Calculated properties

HSE12s run on (101)-oriented Au2In surface (I4/mcm), 13.6 Å thick layer finished: computed band gap = 0.00 eV
B3LYP run on Ba2SrPbO5 (P-42m) finished: computed band gap = 2.09 eV
TASK run on RaO (P63/mmc), (11-20) surface, 3.9 Å film (remark: doubtful: the cell, or its vacuum, may be too small for this result) finished: computed band gap = 1.47 eV
HSEsol run on MgPd6Ga8, thin film exposing the (10-11) face, thickness ≈ 12 Å, indices referred to the ordered cell, In substituted for the outermost Ga finished: computed band gap = 0.00 eV
HSE06 run on BaAuGe (P-6m2) finished: computed band gap = 0.00 eV
HISS run on InSbTe3 (Pnma) finished: computed band gap = 1.02 eV
HSE06 run on (110)-oriented Nb5W3 surface (P4/mmm), 4.5 Å thick layer finished: computed band gap = 0.00 eV
HSE03+SOC run on (001)-oriented BaIrIn2 surface (Cmcm), 16.1 Å thick layer finished: computed band gap = 0.00 eV
HSE06 run on Sr2CuCrO3S (P4/nmm), (100) surface, 3.9 Å film finished: computed band gap = 1.01 eV
LDA run on Mg4In2AsPN8 (Pm) finished: computed band gap = 1.71 eV
HSE06 run on (100)-oriented BaAgSn surface (P4/nmm), 12.2 Å thick layer finished: computed band gap = 0.00 eV
r2SCAN+D3(BJ)+SOC run on (010)-oriented Mg4La2PtPd surface (Amm2), 10.7 Å thick layer finished: computed band gap = 0.00 eV